Compound & System & Theory & Remark & Ti 2p3/2 BE (vs. E_F, one-point calibration to experiment) [eV] \\
\hline
clean TiN(100) surface & surface Ti atom (bonded to 5 N, and to Br of the adsorbate; level with the adsorbate-free surface's top heavy atom) beside adsorbed atomic Br, coverage = 0.86/nm2 & PBEsol ΔSCF on r2SCAN+rVV10 geometries & its lab check passed, but had no case like this; its calibration, in a metal, may not carry over & 455.11 \\